| Compound | Space group | Case | Functional | Remark | Result |
|---|---|---|---|---|---|
| NbOs3 | Pm-3m, cubic | - | hybrid DFT (HSE06) | - | mean density of states in a window of roughly ±0.2 eV centred on EF 0.805 states/eV per atom; ⟨vF⟩ 6.218 10⁵ m/s; Voigt–Reuss–Hill shear modulus 196.8 GPa; Hill-averaged Young's modulus 500.1 GPa; elastic stiffness c12 258.1 GPa; elastic stiffness c44 228.4 GPa |
| Ta4SiC2P | P-6m2, hexagonal | - | DFT (r2SCAN) | - | mean density of states in a window of roughly ±0.2 eV centred on EF 0.239 states/eV per atom |
| Sr2RhFeGe2 | P-4m2, tetragonal | - | DFT-PBEsol | - | mean density of states in a window of roughly ±0.2 eV centred on EF 0.696 states/eV per atom |
| BaNiIrSi2 | I-4m2, tetragonal | - | SCAN | - | mean density of states in a window of roughly ±0.2 eV centred on EF 0.494 states/eV per atom |
| Hf4NbC5 | I4/m | - | hybrid DFT (HSE06) | - | mean density of states in a window of roughly ±0.2 eV centred on EF 0.148 states/eV per atom |
| Fe2Ni | P-3m1 | - | DFT (r2SCAN) | - | mean density of states in a window of roughly ±0.2 eV centred on EF 0.896 states/eV per atom; ⟨vF⟩ 3.403 10⁵ m/s; spin polarization near the Fermi level -71.65 %; maximum site-projected spin moment 2.736 Bohr magnetons |
| CrCo3S4 | P-43m | +2% biaxial strain in the (001) plane, other dimensions held | v2-sregTM | doubtful: the average over energy may be far from the value at the Fermi level itself, and can even change the other way | mean density of states in a window of roughly ±0.2 eV centred on EF 0.918 states/eV per atom |
| Au5In2Sn2 | P-3m1, trigonal | - | PBEsol+D3(BJ) | - | mean density of states in a window of roughly ±0.2 eV centred on EF 0.309 states/eV per atom |
| Pt4Pd4Ga | I4/mmm, tetragonal | - | HSEsol | - | mean density of states in a window of roughly ±0.2 eV centred on EF 0.667 states/eV per atom |
| Co2ZrSi2 | I4/mmm, tetragonal | -2% uniaxial strain along [100] | DFT (LDA) | - | mean density of states in a window of roughly ±0.2 eV centred on EF 0.512 states/eV per atom |
| PbZn4Te5 | I4/mmm | - | optPBE-vdW | - | mean density of states in a window of roughly ±0.2 eV centred on EF 0.443 states/eV per atom |
| TiV3Sn2Ge2 | P3m1, trigonal | - | DFT (LDA) | - | mean density of states in a window of roughly ±0.2 eV centred on EF 0.628 states/eV per atom; maximum site-projected spin moment 0.000 Bohr magnetons |
| Fe3Co4Pd | Pm | +1.5% biaxial strain in the (001) plane | DFT-PBEsol | - | mean density of states in a window of roughly ±0.2 eV centred on EF 0.898 states/eV per atom; spin polarization near the Fermi level -65.62 %; maximum site-projected spin moment 2.655 Bohr magnetons; strain energy per atom 2.419 meV atom⁻¹; average in-plane stress (tensile positive) 2.216 GPa |
| Ru2Ta2C3 | C2/m | - | DFT (r2SCAN) | - | mean density of states in a window of roughly ±0.2 eV centred on EF 0.340 states/eV per atom; Voigt–Reuss–Hill shear modulus 122.1 GPa; Hill-averaged Young's modulus 315.2 GPa; VRH Poisson's ratio 0.290; polycrystalline longitudinal elastic wave velocity vl 5.856 km/s; polycrystalline shear wave velocity 3.182 km/s |
| CoPd2CuSn4 | P3m1, trigonal | - | DFT (r2SCAN) | - | mean density of states in a window of roughly ±0.2 eV centred on EF 0.536 states/eV per atom |
| Ru2AgNiAl4 | P4mm, tetragonal | - | HSEsol | - | mean density of states in a window of roughly ±0.2 eV centred on EF 0.279 states/eV per atom |